{"compound": "PtRuTb2", "space_group": "No. 123", "method": "Meep, on r²SCAN", "ER of the wire-grid polarizer (WGP) at 365 nm [dB]": 24.9, "wire grid polarizer transmission (365 nm) [%]": 65}